## zinc-blende Ge0.5Si0.5 (No. 216), Mn interstitial (Mn_i)
HSE06 results
Mn–Si nearest-neighbour bond length for charge +2: 2.49 angstrom
Mn–Si nearest-neighbour bond length for charge +1: 2.41 angstrom
Mn–Si nearest-neighbour bond length for charge 0: 2.38 angstrom